Computed values

| Compound | Space group | Case | Theory | Remark | Result |
|---|---|---|---|---|---|
| monoclinic Nb$_2$SSe | Cm, No. 8 | -1% (001) biaxial strain | MS-B86bl | - | density of states within about 0.4 eV of the Fermi level 0.628 states/eV per atom |
| orthorhombic Al$_3$HfNiPt$_2$Zr$_2$ | Ima2, No. 46 | - | OFR2 | doubtful: it includes the strain energy of another functional's geometry | formation energy -0.9 eV/atom |
| trigonal C$_6$Nb$_2$Si$_3$W | P3m1, No. 156 | +2% axial strain in the [1-100] direction | r²SCAN | - | density of states within about 0.4 eV of the Fermi level 0.260 states/eV per atom; energy relative to the unstrained cell 4.436 meV/atom; uniaxial stress, positive in tension 5.969 GPa |
| UNiSn2 | P4/nmm | - | GGA-PBEsol | not the ground state | lowest optical phonon at the zone centre (negative if imaginary) 37.67 cm⁻¹ |
| TiP-type AsHf | - | +3% (0001) biaxial strain | r²SCAN | - | volume 20 Å³/atom |
| K2CaCl4 | I4/mmm | - | LDA | - | hole mass (harmonic mean over directions) 1.998 m_e |
| Na3ClBr2 | P-3m1 | - | HSEsol+SOC | - | elastic constant C13 16.21 GPa; elastic constant C33 37.83 GPa; elastic constant C44 16.62 GPa; Poisson's ratio (Hill average) 0.255; longitudinal speed of sound in a polycrystal 3.740 km/s; transverse speed of sound in a polycrystal 2.144 km/s |
| hexagonal aluminum diboride | P6/mmm, No. 191 | +1.2% shear deformation between [11-20] and [1-100] | TPSS | - | density of states within about 0.2 eV of the Fermi level 0.123 states/eV per atom |
| rhombohedral Mn$_4$Pt$_3$ | R3, No. 146 | at 20 gigapascals | GGA-PBEsol | not the ground state; doubtful: the cells may be in different spin or electronic states, so their differences needn't come from the stated change | volume 12 Å³/atom |
| cubic yttrium ruthenate | Fd-3m, No. 227 | -2% (001) biaxial strain | optPBE-vdW | - | calculated band gap 0.0 eV |
| hexagonal Ge$_2$Ir$_3$SiTa$_3$ | P-62m, No. 189 | - | PET-OMat-S (machine-learned potential) | - | formation energy -0.5 eV/atom |
| monoclinic Co$_2$Cr | Cm, No. 8 | at 12 gigapascals | GGA-PBEsol | - | calculated band gap 0.0 eV |